Simulation summary

According to r²SCAN ΔSCF on r²SCAN+rVV10 geometries, a C atom (in C6H7; bonded to 3 C, and to Al of the surface) of reacted Pt(MeCp)Me3 (split into C3H9Pt (on Al) and C6H7 (on Al)) on pristine Al(111) (coverage 0.91 per nm²) (remark: not checked against measurements; other products may be lower) has an initial-state part of the C 1s shift (relative to C bonded to 3 C and Pt in gaseous Pt(MeCp)Me3, after adding the adsorbate-free surface's work function) of 0.41 eV.
At the hybrid DFT (HSE06) level, the Mg-Be pair (Mg_C–Be_C) in cubic diamond (carbon) (charge -1, spin 1/2, about Cs symmetry, nucleus: C with 4 C at 1.53 to 1.55 Å, 2.37 Å from the atom with the most spin) shows a ¹³C hyperfine tensor eigenvalue with the smallest absolute value of 21.3 MHz, a ¹³C hyperfine tensor eigenvalue with the second-largest absolute value of 21.7 MHz, a ¹³C hyperfine principal value Azz (largest in magnitude) of 34.4 MHz and a part of the ¹³C hyperfine constant a_iso due to core-electron spin polarization of -4.17 MHz.
At the optB88-vdW level, tin(IV) sulfide (SnS2) (space group P-3m1) (1T polytype, in shear on (0001) along [2-1-10], other stresses relaxed) (remark: the same calculation in r2SCAN+rVV10 missed its lab check; the indices depend on the axes' setting, which may be turned 180° about c from the usual one) shows an ideal shear strength (first maximum of the true stress) of 0.49 GPa.
At the DFT (r2SCAN) level, an In atom (bonded to 7 O; to 6 O without the defect; 3.09 Å from the defect) at interstitial H (charge -1; as a hydroxyl; nearest metals Zn at 2.6 Å, In at 2.9 Å, In at 2.9 Å, Ga at 3.0 Å and In at 3.1 Å) in amorphous indium gallium zinc oxide with an atomic ratio of In:Ga:Zn = 3:1:1 (remark: such values missed their lab check, which had only other elements; a learned potential made the glass; it may ionize in a larger cell; metals trap two of the electrons, and in HSE06 such forms are almost never as stable as charge +1) shows a nuclear quadrupole interaction constant C_Q(¹¹⁵In) of -214 MHz and an asymmetry parameter of the nuclear quadrupole interaction of 0.52.
According to ωB97M-V/SMD//B3LYP-D4, neutral hydrolysis of the Hf–N bond of HfF3-NHHf(OH)3 (a model cluster for the oxidized hafnium nitride surface) in water (3 further explicit waters, in pure water, hydrolysis) (remark: this method missed its lab check; includes the metal's uptake of water; the metal may hold too few waters; forms with a further bridge, which can be much lower, were left out) has a ΔE_elec of the reactant complex vs. separated reactants of -274.6 kJ/mol, a relative electronic energy of the Hf–N cleavage transition state (separated reactants as zero) of -202.3 kJ/mol and an electronic energy ΔE of the product complex referenced to the free reactants of -301.0 kJ/mol.
At the DFT (PBEsol) level, the band of the O-H stretch of hydrogen-bonded OH bonded to Si (the higher in wavenumber of 2 such; one mode per cell) at the reacting site before the step (O)2Hf(NEtMe)2* + H2O → (O)2Hf(NEtMe)(OH)* + HNEtMe (earlier: Hf(NEtMe)4 binds at O-H and loses NEtMe as HNEtMe, then the grafted group loses NEtMe as HNEtMe to another O-H) on amorphous SiO2 surface model (OH coverage = 4.1 nm⁻²) (1.5 nm² cell) (remark: one small patch, and a learned potential made the glass) shows a ⟨d⟩ of the stretching bonds of 0.988 angstrom.
At the LAK on r²SCAN geometries level, a hydroxyl's H at interstitial H (charge +1) in a-InGaO (In:Ga = 1:1) (remark: such values missed their lab check, which had only other elements; a learned potential made the glass; some sites include a lasting rearrangement of the glass) shows an average of abs(C_Q) for hydrogen-2 over the 5 sites where the O it is bound to is bonded to 3 In of 0.232 MHz and a site-averaged ²H NMR quadrupolar coupling magnitude C_Q (9 sites whose oxygen is bonded to 1 indium and 1 gallium neighbours) of 0.211 MHz.
At the PBEsol on r²SCAN geometries level, Nb in an interstitial position (Nb_i) in rhodium monosilicide (RhSi) (space group Pnma) (remark: not checked against measurements; it pushes an atom of Rh off its site) shows a Nb defect formation energy (reference: elemental bulk Nb) of 3.85 eV.
At the rev-vdW-DF2 level, an ordered monolayer of the carboxylic acid C12H25NO2 (R-COOH → RCOO* + H*, R = 11-aminoundecyl, H* on a surface anion) on clean rutile SnO2(110) slab (4.66 molecules per nm², 2 per cell) (remark: this kind of calculation missed its lab check; sensitive to the slab's thickness; such changes were mostly too negative; not every molecule is bonded to the surface; protons moved, so the layer isn't quite the equation's product) shows a change in work function after coating, taken as the vacuum-level step with band bending neglected of -3.23 eV.
At the ωB97X-D3(BJ) level, the gas-phase protonolysis TS for Al(CH3)3 + (CH3)2NNH2 → Al(CH3N(CH3)NH)(CH3)2 + CH4 (singlet path) shows a r_Al–C (breaking bond) of 2.17 angstrom, a breaking-bond Al-C MBO of 0.59, a r_H–N (breaking bond) of 1.33 angstrom, a breaking-bond H-N MBO of 0.38, an Al-N distance (forming bond) of 1.93 angstrom and a Mayer bond index for the forming Al-N bond of 0.66.
At the rev-vdW-DF2 on r²SCAN+rVV10 geometries level, the reaction S-S + H2 → S-H + H-S of one molecule with one S-S bond in a-GeS2 (at one 2.06 Å bond picked for a low transition state, for a low product and as typical, with the attacked S bonded to 1 S and 1 Ge, and the leaving S to 1 S and 1 Ge at an angle of 101° to the bond) (remark: not checked against measurements; a learned potential made the glass) shows a relative energy ΔE of the reactant complex (free gas + empty glass = 0) of -0.10 eV.
At the transition-state theory on r²SCAN+rVV10 with PBEsol's prefactor level, a single Pd adatom at a close-packed step of Nb(110) (remark: this method missed its lab check on barriers; the program warned about an electronic state; the slab's magnetism may be an artefact) shows a hop-over (roll-over) step-descent rate per path at 25 °C of 7.4e-06 s⁻¹, a hop-over (roll-over) step-descent rate per path at 100 °C of 0.023 s⁻¹, a hop-over (roll-over) step-descent rate per path at 250 °C of 210 s⁻¹ and a hop-over (roll-over) step-descent rate per path at 400 °C of 34000 s⁻¹.
At the hybrid DFT (HSE06) level, the H-Ga pair (H_i–Ga_Al) in w-aluminium nitride (charge 0, spin 1/2, about Cs symmetry, nucleus: N with 3 Al at 1.88 to 1.92 Å, 1 Ga at 1.95 Å and 1 H at 2.12 Å, 2.12 Å from the atom with the most spin, mean of 2 alike) (remark: this charge is never the stable one) shows a p-projected spin magnetization within the atom's PAW sphere of 0.043 electrons.
According to DD-r²SCAN, a substitutional Mo impurity at the Ge site (Mo_Ge) in rutile germanium oxide (net spin 0 μB at charge +2 and 1 μB at charge +1) has an E(2+/1+) - E_VBM of 1.12 eV and an E_CBM - E(2+/1+) of 3.88 eV.
According to harmonic transition-state theory on rev-vdW-DF2, WOF4* dissociation to WF4* + O* on the (112) face of Si-terminated tetragonal WSi2 carrying 4.8 CH3 per nm² (1.24 nm² cell) (remark: this method missed its lab check on clean surfaces' barriers; the surface itself rearranges; the layer rearranges into a higher form than its reference, and a lower one may exist; a lower path may have been missed; DFT didn't follow the whole path; may be too fast, as any rise to the separated fragments isn't counted) has a base-10 logarithm of the forward reaction rate constant in s⁻¹ at 200 °C of -3.7, a base-10 logarithm of the forward reaction rate constant in s⁻¹ at 300 °C of -1.1, a base-10 logarithm of the forward reaction rate constant in s⁻¹ at 400 °C of 0.8 and a common logarithm of the reaction probability per surface collision from the gas phase at 300 °C, layer blocking not included of -14.1.
At the LAK on r²SCAN geometries level, an In atom (bonded to 5 O and 1 H; to 6 O without the defect; 1.91 Å from the defect) at interstitial H (charge -1; as H on metal; nearest metals In at 1.8 Å, In at 1.9 Å, Zn at 2.7 Å, Zn at 3.0 Å and In at 3.2 Å) in amorphous indium gallium zinc oxide with an atomic ratio of In:Ga:Zn = 2:1:1 (remark: such values missed their lab check, which had only other elements; a learned potential made the glass; usually not the lowest form at this charge) shows a nuclear quadrupole interaction constant C_Q(¹¹⁵In) of -143 MHz.
At the harmonic transition-state theory on rev-vdW-DF2 level, the reaction Cu(Cp)* + H* → Cu* + CpH* on Al/Cu-terminated η2-CuAl(001) (axes b < c < a) (remark: this method missed its lab check on barriers; the saddle is only one stage's, and another may be higher; DFT didn't follow the whole path) shows a log10 of the forward rate coefficient in s⁻¹ per surface site at 200 °C, for unit coverages of the reactants of -1.6, a log10 of the forward rate coefficient in s⁻¹ per surface site at 300 °C, for unit coverages of the reactants of 0.6, a log10 of the forward rate coefficient in s⁻¹ per surface site at 400 °C, for unit coverages of the reactants of 2.1 and a log10(k_rev/s⁻¹) at 300 °C, per site at unit coverages of 2.1.
At the r²SCAN+rVV10 level, Au/W(100) (single adatom) (remark: this method missed its lab check on metal adatoms; the program warned about an electronic state; the slab's magnetism may be an artefact) shows an adsorption energy relative to the free atom (negative = bound) of -4.653 eV.
According to DFT (PBEsol), the band of the antisymmetric deformation of CH3 bonded to Ru (mixed with the antisymmetric deformation of CH3 bonded to In; 2 modes per cell) at the reacting site after the step InMe3 → InMe2* + Me* on Ru(0001) with a (2×2) O adlayer at quarter-monolayer coverage in hcp hollows (1.0 nm² cell) (remark: such values missed their lab check in r2SCAN+rVV10; another conformer than in r2SCAN+rVV10; the product may have lower forms) has a mean harmonic wavenumber weighted by IR intensity of 1359 cm⁻¹.
At the ωB97M-V//ωB97X-D3(BJ) level, gaseous Si(OMe)3(acac) (name: (acetylacetonato)trimethoxysilane) (remark: not checked against measurements) shows an ionization energy without geometry relaxation of 9.08 eV, an adiabatic IP of 8.06 eV, an electron affinity (vertical) of 0.15 eV, an EA_ad of 0.78 eV and a vertical detachment energy (VDE) of the anion of 1.24 eV.
At the DFT (r2SCAN) level, the hydrogen interstitial (H_i) in the vicinity of the interface between HfO2/SiO2 and Si0.75Ge0.25(001) coherently strained to silicon (3.7 Å into the Si0.75Ge0.25 from interface 1, the upper (001) face of Si0.75Ge0.25 against SiO2, bonded to 2 Si at charge +1, bonded to 1 Si at charge -1) (remark: one site in one model; the same calculation in HSE06 missed its lab check) shows an energy of the +1/0 transition level relative to the valence-band edge of Si0.75Ge0.25 of 0.26 eV and an energy of the 0/-1 transition level relative to the valence-band edge of Si0.75Ge0.25 of 0.44 eV.
At the r²SCAN molecular dynamics level, a recoiling Ga atom in GaN (space group P63mc) (wurtzite structure, bonded to 4 N, 192-atom cell at 0 K, kicked along [-0.52 1 -0.48 0.13], 41° from pointing at a bonded neighbour, on a line that passes 0.5 Å from the Ga atom 3.2 Å ahead) shows a peak kinetic energy of any non-PKA atom (11.9 eV recoil) of 2.0 eV, a peak kinetic energy of any non-PKA atom (14.3 eV recoil) of 2.7 eV, a peak kinetic energy of any non-PKA atom (17.2 eV recoil) of 3.6 eV, a peak kinetic energy of any non-PKA atom (20.6 eV recoil) of 4.8 eV, a peak kinetic energy of any non-PKA atom (24.8 eV recoil) of 6.3 eV and a peak kinetic energy of any non-PKA atom (29.7 eV recoil) of 8.3 eV.
At the DD-RSH-CAM level, a substitutional Ca impurity at the Mo site (Ca_Mo) in 3R-molybdenum(IV) sulfide (space group R3m) shows a nearest-neighbour distance dNN of Ca (neighbour: S), charge 0 of 2.62 angstrom, a Δr(Ca) from the lattice site, q = 0 of 0.02 angstrom, a nearest-neighbour distance dNN of Ca (neighbour: S), charge -1 of 2.61 angstrom and a Δr(Ca) from the lattice site, q = -1 of 0.03 angstrom.
At the DFT (r2SCAN) level, a regular Si-Si bond near the interface of SiO2 on Si(001) after nitridation of the SiO2, with 2 Cl atoms added (1.2 Å into the Si from interface 1) (remark: one site in one model; shallow levels aren't counted; the defect moves or rebonds away from this site) shows a single stable charge state over the full range of EF in the Si gap of 0.00 e.
At the r²SCAN on HSE06 geometries level, the vacancy-Ta pair (Vac_O–Ta_Hf) in hafnium zirconate (HfZrO4) (space group Pc) (polar orthorhombic phase, Hf and Zr in alternate (001) planes, charge -2, spin 1/2, on the O site with 1 Hf and 2 Zr at a mean 2.11 Å, about C1 symmetry, nucleus: Ta with 5 O at 2.04 to 2.38 Å and 1 Zr at 2.83 Å, part of the defect and with the most spin) (remark: transition-metal guests' couplings missed their lab check; the orbital term is left out, and may be large; the isotropic part lacks core polarization; in a test radical the isotropic part was over 25% off the all-electron value) shows an axial component b of the ¹⁸¹Ta hyperfine tensor (A∥ = A_iso + 2b) of 35.5 MHz.
According to HISS, an O dangling bond (backed by one Si) with added CH3 near the interface of SiO2 on Si0.75Ge0.25(001) strained to Si (5.4 Å into the amorphous SiO2 from interface 1) (remark: one site in one model; the site was built around H, so may be tight; a lower structure may be missing; not checked against measurements) has a binding energy relative to the gas-phase CH3 radical (positive when bound), Fermi energy at the VBM of Si0.75Ge0.25 of 3.99 eV, a binding energy relative to an isolated CH3 radical (positive if bound), EF at the middle of the Si0.75Ge0.25 gap of 3.41 eV and a binding energy of CH3 (positive for bound) referenced to the free CH3 radical, EF at the conduction-band minimum of Si0.75Ge0.25 of 2.82 eV.
According to r²SCAN+rVV10, the reaction OH* + NH3 → NH2* + H2O (surface group's replacement) on amorphous InGaZnO4 with 6.9 OH per nm² (1.16 nm² cell) (remark: one patch of a glass that a learned potential made) has an outward dipole of the supercell after the reaction and removal of any gaseous by-product, minus that of the pre-reaction surface of 0.19 e Å.
According to DFT (PBEsol), the Mg atom occupying one Sc site at a Σ11 (113)/[1-10] symmetric tilt grain boundary in Cu3Au-type Al3Sc (one solute atom per 1.11 nm²) (remark: not checked against measurements) has an E_seg at the most stable segregation site, relative to a substitutional site in bulk Al3Sc (negative if bound) of -0.66 eV.
At the HSE06 on r²SCAN geometries level, an In atom (bonded to 5 O; 3.34 Å from the defect) at an O vacancy holding one H (charge -1; as H on metal; the missing O was bonded to 3 Ga; nearest metals Ga at 1.6 Å, Ga at 1.7 Å, Ga at 2.1 Å, Ga at 3.4 Å and Ga at 3.5 Å) in amorphous In-Ga-Zn oxide (In:Ga:Zn = 1:4:1) (remark: such values missed their lab check, which had only other elements; a learned potential made the glass; metals trap two of the electrons, and in HSE06 such forms are almost never as stable as charge +1) shows a nuclear quadrupole interaction constant C_Q(¹¹⁵In) of 309 MHz.
According to PBE0-D3(BJ)/SMD//B3LYP-D4, the aqueous cleavage of the Hf-O bond of Hf(OH)3-OY(OH)2(H2O) (a cluster model of doped or mixed HfO2) by acid hydrolysis with H3O⁺ (3 further explicit waters, etchant at 1 mol/L, hydrolysis) (remark: this method missed its lab check; the metal has fewer neighbors than in many solids, so may react far more easily than its film; the metal may hold too few waters; ωB97M-V's barriers on metals are below measured ones; forms with a further bridge, which can be much lower, were left out) has a free energy of activation ΔG_act (25 °C, max. rise from reactants or any prior minimum) of 40.5 kJ/mol and a log10 k (Eyring, per bond, k in s⁻¹, 25 °C, 1 M etchant) of 5.7.
At the r²SCAN+rVV10//rev-vdW-DF2 level, CH3CH2CHC* → CH3CHCHC* + H* on the Al-terminated Ni2Al3(10-11) surface (remark: not checked against measurements) shows a reaction energy E_rxn, non-interacting separate adsorbates of 0.06 eV.
According to rev-vdW-DF2, an ordered monolayer of the thiol C7H8S (R-SH → RS* + ½ H2, R = benzyl) on clean TiN(100) surface (4.48 molecules per nm², 2 per cell) (remark: not checked against measurements) has a reaction energy per molecule relative to the uncoated surface and gas-phase molecules (negative = favorable) of -1.49 eV, a ΔE_rxn per unit area (vs uncoated surface + gas, negative if exothermic) of -6.7 eV/nm² and a work function of the bare surface of 3.18 eV.